Calculated properties

Formula & Space group & Case & Theory & Remark & Substitution energy E_sub [eV] \\
\hline
monoclinic strontium aluminum oxide SrAl4O7 & C2/c & Sc_Al (site 2 of 2), 1 in 8 & DFT (LDA) & doubtful: it includes the strain energy of another functional's geometry & -0.20 \\
fcc Rh & - & Mo_Rh, 1 in 27 & PET-OMat-S (machine-learned potential) & - & -1.24 \\
orthorhombic Ti-Rh compound Ti3Rh & Cmcm & Zr_Ti (site 1 of 2), 1 in 24 & PET-MAD-S 1.6 (machine-learned potential) & - & 0.61 \\
rhombohedral platinum cobalt oxide PtCoO2 & R-3m & Li_Co, 1 in 7 & DFT-PBEsol & - & -1.35 \\